Calculated properties

LDA gives Sc2AsBi (P4/mmm) a DOS within ~0.2 eV of EF of 0.155 states/eV per atom and a mean Fermi speed of 5.858 10⁵ m/s.

r2SCAN predicts that Ni6AlGaSi4 (P6/mmm) has an E_f of -0.48 eV per atom.

r2SCAN gives CuBa2Si2O7 (P-421m) (external pressure of 4 GPa) a magnetic moment per atom of 0.08 μ_B/atom.

MS2 predicts that sodium gallate (NaGaO2) (R-3m) has an effective mass of electrons of 0.26 mₑ.

HSE06 gives FeS (P63/mmc) (remark: doubtful) a calculated lowest direct bandgap of 0.477 eV. As measured, FeS (P-62c) has a band gap of 0.1 eV (p-type).

PBEsol predicts that Mo4W4Nb3Ta3 (Amm2) (Amm2-ordered, unlike-pair fraction 33%) has a DOS within ~0.4 eV of EF of 0.621 states/eV per atom and an energy per atom referenced to the Cmmm atomic arrangement of -0.986 meV per atom.

BEEF-vdW gives NbRe2S2Se4 (P3m1) a DOS within ~0.2 eV of EF of 0.906 states/eV per atom.

TM predicts that SnPt4S10 (C2/m) (at 6 GPa) has a calculated lowest direct bandgap of 0.598 eV.

r2SCAN gives CuWBa2O6 (I4/mmm) ((001) biaxial strain, ε = +2%) a cell parameter a of 5.667 angstrom, a length of lattice vector c of 8.524 angstrom, a theoretical density of 7.498 g/cm³, an avg. NN distance rNN of 2.129 angstrom, a smallest first-neighbour distance of copper of 2.054 angstrom and a longest Cu–X distance (X = first-shell neighbor) of 2.054 angstrom.

LDA gives Ag5Co (Cmmm) (remark: not the ground state) a DOS within ~0.2 eV of EF of 1.117 states/eV per atom, a spin polarisation of the electronic states near the Fermi level of -76.15 % and a highest spin moment of any atom of 1.642 μ_B.

HSE06 predicts that Al4AgNi2 (R3m) (in the Ni2CuAl4 lattice) has a DOS within ~0.2 eV of EF of 0.313 states/eV per atom.

HSE06 gives Mg6SeS2Te3 (P31m) a volume per atom of 28.4 A^3/atom.

PBEsol gives Cd2Mg2CsAs3 (P4mm) (remark: without LO-TO splitting) a top zone-centre optical mode of 294 cm^-1.

SevenNet-l3i5 (machine-learned potential) predicts that Al5PtCo4 (P4/mmm) ((001) biaxial strain, ε = +0.8%) has a volume per atom of 12.3 A^3/atom.

r2SCAN gives ScNbO4 (C2/c) a theoretical density of 5.074 g/cm³, an avg. NN distance rNN of 1.930 angstrom, a cell parameter a of 6.866 angstrom, a unit-cell edge length b of 10.56 angstrom, a length of lattice vector c of 4.961 angstrom and a β (conventional cell) of 132.7 °.

r2SCAN gives Sc7Ni2Te2 (Imm2) (-3% uniaxial strain along [100]) a cell parameter a of 3.561 angstrom, a unit-cell edge length b of 14.46 angstrom, a length of lattice vector c of 9.087 angstrom, a theoretical density of 4.879 g/cm³, an avg. NN distance rNN of 2.697 angstrom and a smallest first-neighbour distance of nickel of 2.580 angstrom.